Simulation summary

Within RPBE, a lone Sb adatom at a square-microfaceted A step on Al(111) is found to have an energy at the step's foot relative to the terrace of -0.198 eV.